Calculations on triclinic C14N2H6SeS (space group #1) with rVV10 yield a me* of 0.47 m₀.
Calculations on hexagonal CdPbSe2 (space group #186) with rSCAN yield a me* of 0.29 m₀.
With HSE06+D3(BJ), we obtain for a sheet of HfZrS2Se2 (space group C2/m) (1 layer) a me* of 0.47 m₀.
Calculations on monoclinic KCsO (space group #12) with HISS+SOC yield a me* of 0.50 m₀.
With HSE06, we obtain for KRbU2O6 (space group Fm-3m) a me* of 1.18 m₀.
With r²SCAN+D3(BJ)-ATM, we obtain for a freestanding sheet of rhombohedral Pt2HfS6 (space group #148) (2 layers) a me* of 0.88 m₀.
Calculations on a freestanding sheet of beta-CuI (space group #164) (3 layers) with v2-sregTM yield a me* of 0.29 m₀.
With WC, we obtain for tetragonal HgCd2SnSe4 (space group #82) a me* of 0.28 m₀.
With PBEsol, we obtain for orthorhombic MgCa2Te3 (space group #71) (remark: doubtful) a me* of 0.36 m₀.
Calculations on Al2SnSe (space group I-42d) with r2SCAN (remark: doubtful) yield a me* of 0.11 m₀.
With r2SCAN, we obtain for rhombohedral TlRbI2 (space group #160) a me* of 0.39 m₀.
Calculations on tetragonal Ag2NaPS4 (space group #121) with PBEsol yield a me* of 0.24 m₀.
With PBEsol, we obtain for triclinic W3MoCu4O14 (space group #1) (remark: doubtful) a me* of 2.81 m₀.
Calculations on rhombohedral Bi2BaO4 (space group #166) with PBEsol yield a me* of 2.02 m₀.
With r2SCAN, we obtain for orthorhombic MgCa2Se3 (space group #71) (remark: doubtful) a me* of 0.42 m₀.
Calculations on tetragonal Ga2CaSiN4 (space group #121) with PBEsol yield a me* of 0.23 m₀.
With r2SCAN, we obtain for orthorhombic PdSrO3 (space group #63) (remark: doubtful) a me* of 1.32 m₀.
With r²SCAN+D3(BJ), we obtain for orthorhombic InGaSe3 (space group #36) a me* of 0.15 m₀.
With r2SCAN, we obtain for trigonal HgCdSSe (space group #156) (remark: doubtful: the gap is so narrow that the bands may be inverted) a me* of 0.04 m₀.
Calculations on monoclinic CaBa2B2Se6 (space group #12) with r2SCAN yield a me* of 0.89 m₀.
With r2SCAN, we obtain for tetragonal CaSrSb (space group #139) (remark: doubtful) a me* of 0.68 m₀.
Calculations on LaTeO4F (space group C2/m) with r²SCAN+D3(BJ)-ATM yield a me* of 0.90 m₀.
Calculations on monoclinic AlCuSTe (space group #9) with GAM yield a me* of 0.17 m₀.
Calculations on Cs2KHSe2O8 (space group C2/m) with r2SCAN yield a me* of 0.57 m₀.